Task: estimate the DD-PBE0 on HSE06 geometries result for H at an interstitial site complexed with S incorporated on the As sublattice in zinc-blende gallium monoarsenide (charge +1, spin 1/2, about C3v symmetry, nucleus: S with 1 H at 1.60 Å and 3 Ga at 2.45 Å, part of the defect and with the most spin) (remark: this charge is never the stable one).
Answer: CQ(³³S) -4.13 MHz and atomic spin population (Voronoi partitioning) 0.307 electrons

Task: estimate the PBEsol ΔSCF on r2SCAN+rVV10 geometries result for an O atom (in a molecule with no bond to the surface; bonded to C and Hf; one of 4 alike) of intact adsorbed Hf(OMe)4 on trimethylsilylated α-cristobalite SiO2(101) (2.4 OSiMe3/nm², 2.4 OH/nm²) (surface coverage 0.61 nm⁻²) (remark: its lab check passed, but had no case like this; one of several forms of this termination).
Answer: O 1s core ionization energy (relative to the vacuum level of the surface with no adsorbate, calibrated using one experimental peak) 536.52 eV and oxygen 1s core-electron binding energy shift (ΔCEBE) from the same level in the substrate -0.70 eV

Q: What does r2SCAN+rVV10 on rev-vdW-DF2 geometries give for an ordered monolayer of the carboxylic acid C12H24O2 (R-COOH → RCOO* + ½ H2, R = undecyl) on pristine W(110) (remark: not checked against measurements; a small difference, which magnifies errors; at one density or more, a carboxylate has bent over, and binds through its carbon too)?
A: The differential reaction energy per molecule from 3.54 to 4.04 molecules/nm² (negative = favorable) is -2.1 eV.

Task: estimate the PBEsol on r2SCAN+rVV10 geometries result for a free-standing (0001) film of 7 cation layers cut from wurtzite (P63mc) AlN (2×2 cell, with 3 × (OH⁻ added on the positive face and H⁺ added on the negative face), doped with 1 Ga for Al per 33 Å² cell, dopants in the outermost cation layer at the polarization's negative face) (remark: not checked against measurements; sensitive to the arrangement of H).
Answer: dopant-induced shift in the vacuum-level step ΔE_vac (P+ surface minus P− surface) -0.02 eV

Task: estimate the PBEsol ΔSCF on r2SCAN+rVV10 geometries result for a C atom (in C2H5; bonded to 2 H and C, and to In of the surface) of the adsorbed product of the step ZnEt2 → ZnEt* + Et* on pristine InP (110) facet (surface coverage 0.68 nm⁻²) (remark: its lab check passed, but had no case like this; the product may have lower forms).
Answer: C 1s core ionization energy (relative to the vacuum level of the surface with no adsorbate, calibrated using one experimental peak) 288.23 eV

Task: estimate the HISS result for W incorporated on the Hf sublattice in ferroelectric orthorhombic hafnium(IV) oxide (total magnetic moment 0 μB for q = -4 and 1 μB for q = -5) (remark: one charge is never the lowest (negative U); an unsure charge correction; such values missed their lab check).
Answer: E_opt (vertical), electron photoionization to the conduction band from charge -5 1.50 eV and vertical emission energy for radiative capture of a hole by the defect in charge state -5 5.47 eV

Q: What does r2SCAN + T-matrix give for Ba on Si's site in 3C-SiC (F-43m) (charge +2, 4 unpaired electrons) (remark: not checked against measurements; the defect's scattering is probably a little low; a charged defect's resonance can depend on the cell's size; leaves out scattering by the defect's spin or reorientation)?
A: The frequency of the lowest phonon-scattering resonance, sharp or broad, determined from scattering phase shifts is 3.1 THz.

Q: What does spin-polarized r2SCAN+rVV10 on geometries relaxed without spin give for a zero-bias junction of FE HfO2(001) (Pca2_1) with Ti-terminated TiN(111) on both sides (8 cation planes thick, rock-salt TiN strained to fit the film, abrupt single-domain model, polarization counted from cubic fluorite, with 1/2 O removed and 1/2 N added for each outermost cation at its top interface) (remark: not checked against measurements)?
A: The areal energy difference ΔE/A (polarised up minus polarised down) is -0.10 J/m2.